Computed values

crystal  system  theory  remark  standard deviation over samples of the formation energy at the most stable site (charge +1) [eV]  standard deviation over samples of the formation energy at the most stable site (charge -1, counting only the hydride at -1) [eV]
amorphous indium aluminum zinc oxide (In:Al:Zn = 3:1:2 in atomic ratio) with interstitial hydrogen  electron chemical potential at the CBM, ½H2 as the reservoir  DD-PBE0  a learned potential made the glass; not checked against measurements  0.13  0.10
interstitial H in amorphous In2O3 (in cells of 150 atoms)  Fermi level at the conduction band minimum, against ½H2  HSE06 (relaxed in HSE06)  a learned potential made the glass; not checked against measurements  0.11  0.23